Simulation summary

the reaction N2H4* → 2 NH2* on Rh(211) precovered with 9.4 NH per nm², 1.07 nm² cell / rev-vdW-DF2 (remark: the barrier may be too high, as the path starts above the reactants' lowest state; the layer rearranges into a higher form than its reference, and a lower one may exist) / N-N distance in the transition state (breaking bond) 1.91 Å / magnitude of the transition state's imaginary frequency (rigid slab) 324 cm-1 / net Bader charge on the adsorbate in the transition state -0.12 e / zero-point correction to the forward barrier -0.12 eV
the reaction (CH3)2NNH2* → N(CH3)2* + NH2* on Mo(110) precovered with 2.3 (Cp) per nm², 1.75 nm² cell / rev-vdW-DF2 / N-N distance in the transition state (breaking bond) 1.78 Å / magnitude of the transition state's imaginary frequency (rigid slab) 538 cm-1 / net Bader charge on the adsorbate in the transition state -0.23 e / zero-point correction to the forward barrier -0.10 eV
N2H4* → 2 NH2* on F-precovered Ru(0001) (11.8 F/nm²), surface cell area 1.02 nm² / rev-vdW-DF2 / N-N distance in the transition state (breaking bond) 3.14 Å / magnitude of the transition state's imaginary frequency (rigid slab) 102 cm-1 / net Bader charge on the adsorbate in the transition state 0.02 e / zero-point correction to the forward barrier -0.19 eV